Relaxed structures from a DFT study of P on Sb's site at the Sb core of the 30° Shockley partial in GaSb (F-43m)

They can include metastable forms and reference structures, such as a clean host or a free molecule. Learned potentials proposed many of the starting structures, and made any amorphous part.

The defect in the dipole's cell (Ga288PSb287, charge -2), relaxed in r2SCAN:
576
Lattice="23.1983 -21.2788 1.0439 21.9976 21.2788 -0.9209 0 0 17.3492" pbc="T T T"
Sb 13.521 10.179 -0.39
Ga 31.103 11.109 -0.313
Sb 18.598 6.62 -0.19
Sb 26.139 6.634 -0.163
Ga 21.107 7.502 -0.157
Ga 28.634 7.525 -0.224
Sb 21.085 10.16 -0.172
Sb 28.615 10.183 -0.227
Ga 23.591 11.042 -0.167
Ga 16.044 11.054 -0.244
Sb 16.075 13.72 -0.219
Ga 26.094 14.584 -0.164
Sb 23.714 3.086 -0.071
Ga 18.657 3.961 -0.111
Ga 26.206 3.978 -0.104
Sb 23.595 13.699 -0.132
Ga 18.597 14.598 -0.142
Sb 26.129 17.238 -0.082
Sb 18.667 17.257 -0.052
Ga 21.189 18.154 -0.025
Sb 21.341 -0.452 0.079
Ga 16.432 0.407 0.074
Ga 23.83 0.432 0.054
Sb 13.986 -0.552 0.174
Ga 13.837 -3.236 0.339
Ga 29.065 -3.097 0.257
Sb 34.233 -3.874 0.427
Ga 11.607 -6.574 0.507
Ga 34.214 -6.56 0.532
P 11.612 -4.184 0.506
Sb 9.118 -7.528 0.638
Ga 6.619 -3.148 0.774
Ga 36.777 -3.036 0.935
Sb 6.652 -0.473 0.933
Ga 4.219 0.474 1.041
Sb 44.599 -0.459 1.176
Ga 42.123 0.447 1.24
Sb 4.563 3.113 1.28
Ga 7.123 3.966 1.348
Sb 36.939 -0.387 1.403
Sb 7.184 6.633 1.463
Ga 37.313 4.063 1.617
Sb 37.351 6.703 1.654
Ga 9.719 7.498 1.683
Sb 12.366 3.029 1.842
Sb 34.83 3.223 1.82
Ga 32.361 7.572 1.794
Sb 32.342 10.212 1.826
Ga 12.258 11.099 1.752
Sb 14.81 6.626 1.867
Sb 29.888 6.641 1.933
Sb 17.314 10.173 1.937
Ga 27.345 11.039 1.949
Sb 10.39 -0.715 2
Ga 14.864 3.965 1.973
Ga 29.948 3.985 1.999
Sb 22.374 6.622 2.019
Ga 17.326 7.512 1.963
Ga 24.875 7.504 2.007
Sb 24.847 10.158 1.995
Ga 19.827 11.052 1.995
Sb 19.844 13.711 2.03
Sb 27.337 13.688 1.983
Ga 22.354 14.595 2.049
Sb 32.521 -0.433 2.12
Sb 19.942 3.086 2.079
Sb 27.465 3.09 2.065
Ga 22.442 3.968 2.086
Sb 22.411 17.252 2.138
Ga 24.917 18.148 2.114
Sb 25.132 -0.456 2.211
Ga 20.093 0.438 2.249
Ga 27.624 0.435 2.163
Ga 22.762 -17.268 2.333
Sb 17.604 -0.455 2.301
Ga 12.743 0.43 2.286
Sb 20.259 -18.167 2.372
Sb 22.832 -14.613 2.419
Ga 25.345 -13.73 2.429
Ga 22.83 -6.643 2.435
Sb 22.766 -3.99 2.369
Ga 17.708 -3.106 2.38
Ga 25.269 -3.108 2.371
Ga 17.847 -13.706 2.49
Sb 17.852 -11.058 2.519
Sb 25.37 -11.072 2.461
Ga 20.351 -10.177 2.468
Ga 27.887 -10.192 2.508
Sb 20.328 -7.525 2.455
Sb 27.88 -7.531 2.484
Ga 15.313 -6.665 2.549
Sb 15.218 -4.021 2.475
Sb 30.354 -3.978 2.468
Ga 10.445 -3.339 2.458
Ga 32.864 -3.051 2.526
Ga 12.832 -10.172 2.635
Ga 30.396 -6.638 2.567
Sb 32.945 -11.1 2.673
Sb 12.813 -7.518 2.661
Sb 35.482 -7.499 2.735
Ga 34.811 0.709 2.654
Ga 7.828 -6.714 2.819
Sb 7.911 -4.079 2.854
Ga 38.013 -6.651 2.983
Ga 8.119 0.422 2.989
Sb 38.072 -3.989 3.075
Ga 40.619 -3.124 3.172
Sb 3.052 -0.464 3.213
Ga 0.579 0.453 3.28
Sb 40.891 -0.468 3.395
Ga 38.424 0.4 3.499
Sb 8.437 3.048 3.497
Sb 38.535 3.092 3.727
Ga 36.103 7.587 3.835
Ga 10.998 3.875 3.937
Sb 10.995 6.568 3.883
Sb 13.521 10.179 3.948
Ga 33.625 4.176 3.98
Sb 33.589 6.785 3.976
Ga 13.513 7.498 4.01
Ga 31.093 11.059 4.022
Sb 18.599 6.627 4.149
Ga 28.634 7.519 4.109
Sb 28.599 10.169 4.108
Ga 16.041 11.062 4.094
Sb 16.065 13.73 4.123
Sb 16.154 3.087 4.185
Sb 31.209 3.096 4.15
Ga 18.666 3.97 4.231
Ga 26.203 3.969 4.23
Sb 26.141 6.624 4.171
Ga 21.109 7.508 4.181
Sb 21.091 10.166 4.164
Ga 23.598 11.05 4.168
Sb 23.611 13.708 4.202
Ga 18.588 14.6 4.203
Ga 26.115 14.595 4.17
Sb 26.193 17.253 4.235
Ga 31.277 0.413 4.299
Sb 23.714 3.084 4.262
Sb 18.647 17.258 4.301
Ga 21.166 18.152 4.322
Sb 21.391 -0.454 4.401
Sb 28.807 -0.454 4.385
Ga 16.29 0.443 4.444
Ga 23.877 0.433 4.374
Sb 23.993 -18.164 4.494
Ga 26.516 -17.269 4.504
Sb 18.988 -3.993 4.55
Ga 21.487 -3.107 4.522
Ga 19.018 -17.271 4.561
Sb 19.081 -14.613 4.638
Sb 26.595 -14.612 4.599
Ga 21.582 -13.725 4.598
Sb 21.599 -11.069 4.632
Ga 24.106 -10.186 4.627
Sb 24.089 -7.53 4.612
Ga 26.601 -6.653 4.638
Ga 19.073 -6.643 4.625
Sb 26.542 -3.997 4.561
Ga 29.049 -3.1 4.602
Sb 13.797 -0.489 4.564
Ga 29.123 -13.735 4.665
Sb 29.159 -11.069 4.688
Ga 16.602 -10.181 4.699
Sb 16.583 -7.536 4.697
Ga 14.011 -3.135 4.667
Sb 14.105 -11.053 4.775
Ga 31.685 -10.18 4.817
Sb 31.701 -7.502 4.759
Sb 11.525 -3.991 4.813
Sb 34.252 -3.877 4.761
Ga 11.554 -6.651 4.851
Ga 34.222 -6.562 4.866
Sb 9.077 -7.575 4.972
Ga 6.716 -3.149 5.079
Sb 6.922 -0.485 5.208
Ga 34.9 0.703 5.168
Ga 36.82 -3.079 5.252
Ga 4.421 0.448 5.329
Sb 44.512 -0.459 5.548
Ga 42.034 0.45 5.629
Sb 4.591 3.104 5.607
Sb 37.187 -0.456 5.686
Ga 7.136 3.965 5.662
Sb 7.195 6.633 5.786
Ga 37.339 4.074 5.909
Sb 37.356 6.714 5.981
Ga 9.727 7.497 6.015
Sb 34.873 3.203 6.069
Ga 12.258 11.1 6.089
Sb 12.33 3.021 6.195
Sb 14.801 6.62 6.211
Ga 32.351 7.577 6.18
Sb 32.339 10.212 6.185
Ga 14.846 3.953 6.32
Ga 29.937 3.985 6.299
Sb 29.879 6.64 6.273
Ga 17.32 7.508 6.302
Ga 24.877 7.502 6.34
Sb 17.314 10.171 6.271
Sb 24.843 10.155 6.332
Ga 19.829 11.049 6.331
Ga 27.34 11.032 6.291
Sb 27.331 13.681 6.327
Sb 32.745 -0.376 6.398
Sb 19.952 3.089 6.415
Sb 27.456 3.087 6.406
Ga 22.449 3.97 6.423
Sb 22.377 6.623 6.354
Sb 19.852 13.708 6.362
Ga 22.362 14.596 6.38
Ga 24.944 18.156 6.427
Ga 20.123 0.44 6.546
Ga 27.573 0.433 6.547
Sb 22.433 17.253 6.458
Sb 17.643 -0.457 6.572
Sb 25.095 -0.46 6.577
Sb 20.242 -18.164 6.716
Ga 22.751 -17.267 6.676
Sb 22.754 -3.992 6.706
Ga 17.753 -3.108 6.726
Ga 25.258 -3.112 6.709
Sb 22.825 -14.611 6.759
Ga 17.853 -13.703 6.822
Ga 25.338 -13.721 6.767
Sb 25.37 -11.063 6.798
Ga 20.35 -10.175 6.806
Ga 27.889 -10.184 6.846
Sb 20.325 -7.523 6.797
Sb 27.889 -7.521 6.82
Ga 22.826 -6.644 6.777
Sb 15.276 -4.017 6.819
Sb 30.376 -3.956 6.799
Ga 32.892 -3.012 6.847
Ga 12.58 0.427 6.786
Sb 17.852 -11.057 6.858
Ga 15.321 -6.666 6.87
Ga 30.409 -6.622 6.899
Sb 32.947 -11.101 7.01
Ga 12.847 -10.217 6.962
Sb 12.838 -7.58 6.964
Sb 35.477 -7.498 7.077
Ga 10.31 -3.254 7.118
Ga 7.824 -6.729 7.167
Ga 38.006 -6.647 7.334
Sb 7.827 -4.092 7.256
Sb 38.053 -3.983 7.443
Ga 40.595 -3.112 7.525
Sb 3.111 -0.454 7.472
Ga 7.94 0.477 7.496
Ga 0.634 0.454 7.556
Sb 10.295 -0.669 7.758
Sb 40.767 -0.446 7.792
Ga 38.28 0.495 7.938
Sb 8.391 3.087 7.856
Sb 38.503 3.156 8.079
Sb 10.987 6.577 8.225
Ga 36.106 7.571 8.179
Ga 10.976 3.888 8.288
Ga 33.639 4.011 8.292
Sb 33.624 6.668 8.302
Ga 13.507 7.504 8.349
Sb 13.522 10.182 8.284
Sb 28.593 10.155 8.448
Ga 16.046 11.057 8.43
Ga 31.075 11.066 8.362
Ga 31.405 0.48 8.544
Sb 16.175 3.086 8.518
Sb 31.174 3.122 8.477
Sb 18.607 6.636 8.485
Sb 26.129 6.622 8.512
Ga 21.115 7.512 8.518
Ga 28.623 7.504 8.451
Sb 21.09 10.168 8.503
Ga 23.594 11.047 8.507
Sb 16.078 13.722 8.455
Sb 23.6 13.703 8.543
Ga 18.599 14.601 8.533
Ga 26.099 14.588 8.51
Sb 23.71 3.082 8.603
Ga 18.674 3.981 8.564
Ga 26.201 3.97 8.571
Sb 26.134 17.243 8.591
Sb 18.676 17.259 8.623
Sb 28.912 -0.447 8.683
Ga 16.461 0.449 8.749
Ga 23.828 0.429 8.729
Ga 21.202 18.153 8.651
Sb 24.006 -18.164 8.821
Ga 26.527 -17.269 8.828
Sb 14.019 -0.485 8.848
Sb 21.339 -0.454 8.754
Ga 19.014 -17.266 8.908
Sb 26.6 -14.612 8.926
Ga 21.578 -13.723 8.938
Sb 24.096 -7.526 8.949
Sb 19.001 -3.99 8.908
Sb 26.546 -3.989 8.896
Ga 21.494 -3.105 8.87
Ga 29.06 -3.098 8.931
Sb 19.075 -14.609 8.98
Ga 29.13 -13.743 8.995
Sb 21.599 -11.066 8.97
Sb 29.161 -11.074 9.023
Ga 16.593 -10.186 9.039
Ga 24.108 -10.183 8.966
Sb 16.568 -7.536 9.037
Ga 19.061 -6.643 8.967
Ga 26.608 -6.646 8.974
Ga 14.038 -3.144 8.998
Sb 14.094 -11.061 9.132
Sb 31.695 -7.501 9.097
Sb 34.232 -3.873 9.101
Ga 31.684 -10.18 9.153
Ga 11.609 -6.816 9.18
Ga 34.214 -6.559 9.207
Sb 11.625 -4.205 9.187
Sb 9.082 -7.583 9.314
Ga 6.62 -3.13 9.446
Ga 36.777 -3.035 9.609
Sb 6.654 -0.457 9.606
Ga 4.217 0.476 9.714
Sb 44.601 -0.459 9.85
Ga 42.125 0.447 9.915
Sb 4.561 3.116 9.955
Ga 7.116 3.982 10.021
Sb 36.939 -0.385 10.077
Sb 7.182 6.644 10.137
Ga 37.311 4.069 10.295
Sb 37.347 6.71 10.337
Ga 9.72 7.5 10.358
Ga 12.259 11.1 10.427
Sb 12.368 3.037 10.517
Sb 34.829 3.225 10.496
Sb 14.812 6.633 10.543
Ga 32.359 7.566 10.471
Sb 32.341 10.204 10.501
Ga 14.866 3.972 10.648
Sb 29.886 6.636 10.609
Ga 17.328 7.516 10.639
Sb 17.316 10.177 10.613
Ga 27.341 11.036 10.626
Sb 10.368 -0.675 10.691
Sb 27.463 3.087 10.74
Ga 29.946 3.98 10.675
Sb 22.374 6.623 10.695
Ga 24.874 7.503 10.683
Sb 24.844 10.157 10.671
Ga 19.83 11.055 10.671
Sb 19.847 13.714 10.705
Sb 27.337 13.686 10.659
Ga 22.357 14.597 10.724
Sb 32.521 -0.432 10.794
Ga 27.622 0.433 10.838
Sb 19.946 3.089 10.755
Ga 22.444 3.969 10.762
Sb 22.424 17.254 10.817
Ga 24.935 18.149 10.799
Sb 25.13 -0.457 10.886
Ga 20.096 0.441 10.926
Sb 20.26 -18.167 11.046
Ga 22.763 -17.268 11.007
Ga 25.265 -3.11 11.049
Sb 17.61 -0.452 10.977
Ga 12.738 0.438 10.966
Sb 22.832 -14.613 11.093
Ga 25.345 -13.729 11.103
Sb 25.369 -11.071 11.135
Ga 20.349 -10.176 11.144
Sb 20.328 -7.523 11.132
Ga 22.83 -6.643 11.111
Sb 22.76 -3.99 11.05
Sb 30.352 -3.978 11.142
Ga 17.75 -3.105 11.079
Ga 17.845 -13.705 11.167
Sb 17.85 -11.058 11.196
Ga 27.887 -10.193 11.182
Sb 27.88 -7.532 11.158
Ga 15.315 -6.663 11.217
Ga 30.395 -6.638 11.241
Sb 15.271 -4.013 11.172
Ga 32.863 -3.05 11.2
Sb 32.946 -11.098 11.347
Ga 12.847 -10.214 11.336
Ga 10.344 -3.259 11.323
Ga 34.811 0.71 11.329
Sb 12.833 -7.574 11.37
Sb 35.483 -7.498 11.41
Ga 7.831 -6.718 11.502
Sb 7.852 -4.078 11.561
Ga 38.014 -6.65 11.657
Sb 38.075 -3.988 11.748
Ga 8.109 0.455 11.666
Ga 40.623 -3.124 11.845
Sb 3.055 -0.461 11.89
Ga 0.581 0.452 11.955
Sb 40.892 -0.468 12.069
Ga 38.425 0.4 12.174
Sb 8.426 3.07 12.175
Sb 38.536 3.091 12.402
Ga 36.103 7.587 12.529
Ga 10.994 3.877 12.613
Sb 10.995 6.57 12.558
Sb 13.521 10.18 12.623
Ga 33.625 4.176 12.658
Sb 33.588 6.785 12.654
Ga 13.512 7.499 12.686
Ga 31.093 11.058 12.695
Sb 31.209 3.096 12.827
Sb 18.599 6.627 12.824
Sb 26.141 6.623 12.847
Ga 28.633 7.518 12.784
Sb 21.091 10.166 12.84
Sb 28.599 10.168 12.783
Ga 16.041 11.062 12.77
Ga 23.597 11.05 12.845
Sb 16.066 13.73 12.798
Ga 26.115 14.596 12.847
Sb 16.153 3.086 12.858
Sb 23.714 3.084 12.938
Ga 18.665 3.969 12.906
Ga 26.203 3.968 12.906
Ga 21.108 7.508 12.857
Sb 23.611 13.708 12.878
Ga 18.588 14.6 12.877
Sb 26.197 17.253 12.937
Ga 31.277 0.413 12.974
Sb 18.649 17.258 12.975
Ga 21.168 18.152 12.995
Sb 21.391 -0.455 13.079
Sb 28.807 -0.454 13.061
Ga 16.288 0.441 13.116
Ga 23.878 0.432 13.051
Sb 23.994 -18.164 13.168
Ga 19.019 -17.271 13.236
Ga 26.516 -17.268 13.179
Sb 26.542 -3.998 13.237
Ga 21.49 -3.107 13.214
Sb 13.794 -0.492 13.241
Sb 19.082 -14.614 13.313
Sb 26.595 -14.611 13.274
Ga 21.582 -13.725 13.272
Ga 29.122 -13.734 13.344
Sb 21.599 -11.068 13.306
Ga 24.107 -10.186 13.302
Sb 24.089 -7.53 13.288
Ga 26.601 -6.654 13.314
Ga 19.074 -6.643 13.304
Sb 18.992 -3.993 13.258
Ga 14.009 -3.139 13.341
Ga 29.049 -3.1 13.277
Sb 29.16 -11.068 13.364
Ga 16.601 -10.178 13.378
Sb 16.582 -7.533 13.371
Sb 31.702 -7.501 13.433
Sb 34.252 -3.876 13.434
Sb 14.105 -11.053 13.488
Ga 31.685 -10.179 13.491
Ga 11.553 -6.648 13.527
Ga 34.222 -6.562 13.54
Sb 11.526 -3.988 13.591
Sb 9.077 -7.576 13.655
Ga 6.72 -3.147 13.795
Ga 34.9 0.702 13.843
Ga 36.82 -3.079 13.924
Sb 6.921 -0.482 13.881
Ga 4.42 0.449 14.009
Sb 44.513 -0.459 14.223
Ga 42.035 0.449 14.304
Sb 4.59 3.105 14.283
Ga 7.135 3.966 14.348
Sb 37.187 -0.457 14.359
Sb 7.194 6.633 14.467
Ga 37.341 4.068 14.587
Sb 34.874 3.201 14.744
Sb 37.361 6.707 14.664
Ga 9.726 7.498 14.69
Ga 12.258 11.1 14.764
Sb 12.324 3.011 14.871
Sb 14.798 6.612 14.886
Sb 29.881 6.646 14.948
Ga 32.353 7.583 14.857
Sb 17.311 10.166 14.947
Sb 32.341 10.221 14.861
Ga 14.839 3.943 14.994
Ga 29.938 3.99 14.975
Sb 22.376 6.621 15.03
Ga 17.316 7.503 14.977
Ga 24.877 7.502 15.015
Sb 24.844 10.154 15.008
Ga 19.826 11.046 15.006
Ga 27.342 11.032 14.967
Sb 19.85 13.706 15.037
Sb 27.328 13.679 15.004
Sb 32.746 -0.376 15.074
Sb 19.948 3.085 15.09
Sb 27.458 3.09 15.081
Ga 22.446 3.968 15.099
Ga 22.359 14.594 15.055
Sb 22.424 17.252 15.137
Ga 24.932 18.154 15.111
Sb 17.637 -0.462 15.246
Ga 20.119 0.437 15.223
Ga 27.575 0.435 15.222
Sb 25.097 -0.459 15.253
Sb 20.243 -18.165 15.39
Ga 22.752 -17.268 15.35
Sb 22.826 -14.611 15.433
Ga 25.339 -13.721 15.443
Sb 22.762 -3.992 15.389
Ga 17.715 -3.111 15.424
Ga 25.264 -3.111 15.387
Ga 17.854 -13.702 15.498
Sb 17.854 -11.055 15.534
Sb 25.371 -11.064 15.473
Ga 20.352 -10.176 15.483
Ga 27.89 -10.184 15.523
Sb 20.326 -7.524 15.474
Sb 27.89 -7.521 15.495
Ga 15.317 -6.661 15.539
Ga 22.828 -6.645 15.454
Sb 15.222 -4.018 15.526
Sb 30.378 -3.956 15.473
Ga 32.894 -3.012 15.521
Ga 12.577 0.416 15.467
Ga 30.41 -6.622 15.574
Sb 32.946 -11.101 15.685
Ga 12.834 -10.172 15.663
Sb 12.82 -7.52 15.673
Sb 35.476 -7.498 15.752
Ga 7.818 -6.729 15.849
Ga 38.005 -6.647 16.009
Sb 7.873 -4.096 15.961
Ga 10.405 -3.335 15.978
Sb 38.052 -3.983 16.117
Sb 3.109 -0.456 16.15
Ga 40.594 -3.113 16.197
Ga 7.947 0.447 16.173
Ga 0.633 0.454 16.232
Sb 10.307 -0.707 16.446
Sb 40.768 -0.448 16.466
Sb 8.397 3.064 16.531
Ga 38.281 0.489 16.612
Sb 38.507 3.149 16.754
Sb 10.986 6.573 16.9
Ga 36.105 7.576 16.853
Ga 10.975 3.883 16.963
Ga 33.64 4.012 16.966
Sb 33.625 6.67 16.976
Ga 13.506 7.5 17.024
Ga 31.407 0.481 17.219
Sb 16.154 3.054 17.192
Sb 31.175 3.124 17.152
Sb 28.914 -0.446 17.358
Sb 24.006 -18.164 17.497
Ga 26.527 -17.27 17.505
Ga 21.491 -3.103 17.545
Ga 19.015 -17.267 17.582
Sb 26.601 -14.613 17.602
Ga 21.58 -13.724 17.613
Sb 21.603 -11.068 17.644
Ga 24.11 -10.184 17.641
Sb 24.098 -7.527 17.624
Ga 19.058 -6.645 17.642
Ga 26.61 -6.646 17.649
Sb 18.995 -3.992 17.583
Sb 26.553 -3.988 17.571
Sb 19.077 -14.61 17.654
Ga 29.13 -13.744 17.674
Sb 29.161 -11.075 17.699
Ga 16.594 -10.18 17.713
Sb 16.563 -7.532 17.71
Sb 14.094 -11.053 17.806
Ga 31.684 -10.181 17.827
Sb 31.696 -7.501 17.772
